a single Pt adatom on Cu(110) under 3% of biaxial compression by transition-state theory on RPBE with r2SCAN+rVV10's prefactor (remark: not checked against measurements; the adatom is metastable, as it's lower once it enters or rearranges the surface) => jump rate per path along the easiest diffusion direction at 25 °C 73000 s⁻¹, jump rate per path along the easiest diffusion direction at 100 °C 2.3e+06 s⁻¹, jump rate per path along the easiest diffusion direction at 250 °C 1.1e+08 s⁻¹, jump rate per path along the easiest diffusion direction at 400 °C 9.9e+08 s⁻¹